Simulation summary

With HSE06-D3(BJ)//r²SCAN+rVV10, we obtain for the etch step (*O)3SiF + HF(g) + HF(g) → (*O)2SiF2 + *OH + HF(g) (HF breaking the Si-O back bond, with a second HF as the proton's relay; once the site has reacted with 1 HF) on bare siloxane-reconstructed α-quartz SiO₂(0001) (A_cell = 1.44 nm²) (remark: one edge is a state of the slab's back) a theoretical E_gap (thin slab, incl. surface states, before reaction) of 7.43 eV, a highest occupied level of the slab relative to the vacuum level before reaction of -9.56 eV, a slab conduction band minimum (CBM) including surface states, relative to vacuum, before reaction of -2.13 eV, a theoretical thin-slab band gap including surface states after the reaction step and removal of any gaseous product of 7.37 eV, an E_HOMO of the reacted slab (E_vac = 0, any gas product removed) of -9.48 eV and an E_LUMO − E_vac of the slab (after the step, any gaseous product desorbed) of -2.11 eV.